Computed values

## tetragonal KCuVN2 (space group P-4m2, #115), biaxial ε∥ = -1%, (001) plane
DFT-PBEsol results
density of states within about 0.2 eV of the Fermi level: 0.427 states/eV per atom
energy relative to the unstrained cell: 2.152 meV/atom
mean in-plane stress, positive in tension: -2.311 GPa

## tetragonal InCu2AuSn2 (space group I4mm, #107), in the unit cell of AgCu2AuSn2
DFT-PBEsol results
density of states within about 0.2 eV of the Fermi level: 0.314 states/eV per atom

## tetragonal CaBi2Pb (space group P4/mmm, #123)
WC results
density of states within about 0.2 eV of the Fermi level: 0.584 states/eV per atom
mean Fermi velocity: 6.821 10⁵ m/s

## hexagonal SnGe (space group P6_3mc, #186)
DFT (LDA) results
remark: doubtful
density of states within about 0.2 eV of the Fermi level: 0.044 states/eV per atom

## RuNiGeSi (space group P21/m), +1.5% biaxial strain in the (010) plane
DFT-PBE results
density of states within about 0.2 eV of the Fermi level: 0.378 states/eV per atom
energy relative to the unstrained cell: 5.644 meV/atom
mean in-plane stress, positive in tension: 4.303 GPa

## rhombohedral Ca2P (space group R-3m, #166)
PBE+D3(BJ) results
density of states within about 0.2 eV of the Fermi level: 0.687 states/eV per atom
mean Fermi velocity: 2.760 10⁵ m/s

## rhombohedral BaHfC2 (space group R3m, #160)
DFT-PBEsol results
remark: doubtful
density of states within about 0.2 eV of the Fermi level: 0.644 states/eV per atom

## orthorhombic PdPt2Ni2 (space group Imm2, #44)
DFT-PBE results
density of states within about 0.2 eV of the Fermi level: 1.514 states/eV per atom
spin polarisation near the Fermi level: -57.32 %
largest spin moment on one atom: 0.820 μB

## monoclinic Pb2SiGe3 (space group Cm, #8)
DFT-PBEsol results
density of states within about 0.2 eV of the Fermi level: 0.107 states/eV per atom

## CaC2-type lanthanum dicarbide, +1.6% strain along [001], no Poisson relaxation
DFT-r2SCAN results
density of states within about 0.2 eV of the Fermi level: 0.339 states/eV per atom
mean Fermi velocity: 7.355 10⁵ m/s
energy relative to the unstrained cell: 4.464 meV/atom
uniaxial stress, positive in tension: 5.056 GPa

## Rh3Pb2S2 (space group R-3m)
DFT (LDA) results
density of states within about 0.2 eV of the Fermi level: 0.513 states/eV per atom

## monoclinic TiHfGe2Si2 (space group C2, #5), in the unit cell of TiTaGe2Si2
DFT-PBEsol results
density of states within about 0.2 eV of the Fermi level: 0.328 states/eV per atom

## orthorhombic CoCu3 (space group Pmmm, #47)
DFT-PBE results
density of states within about 0.2 eV of the Fermi level: 0.831 states/eV per atom
mean Fermi velocity: 3.087 10⁵ m/s
spin polarisation near the Fermi level: -62.33 %
largest spin moment on one atom: 1.461 μB

## ZrTaC2 (space group R-3m)
revPBE results
density of states within about 0.2 eV of the Fermi level: 0.286 states/eV per atom
mean Fermi velocity: 7.236 10⁵ m/s

## rhombohedral Rh4SnAs (space group R-3m, #166)
DFT-PBE results
density of states within about 0.2 eV of the Fermi level: 0.569 states/eV per atom

## Ge2SbGaTe5 (space group P3m1), +3% biaxial strain in the (0001) plane, other dimensions held
LDA+SOC results
remark: doubtful
density of states within about 0.2 eV of the Fermi level: 0.312 states/eV per atom